Computed values

formula, symmetry, system, theory, result
1T-platinum disulfide, #164, -, r2SCAN+rVV10, shear modulus 35 GPa; modulus of elasticity 86 GPa
monoclinic ordered Cd0.375Zn0.625Br2, #5, (100) slab, r2SCAN+rVV10, E_surf 0.24 J/m²
triclinic silicon telluride, #1, "temperature: 900, bands: hse06, carriers: electrons, doping: 19", perturbation theory (r2SCAN), ε_∞ (AMSET input) 7.1
orthorhombic ordered Mg0.8Cd0.2S, #36, -, "r2SCAN, at 300 K with vibrations", V(300 K) from r2SCAN with phonon contributions 23.37 Å3/atom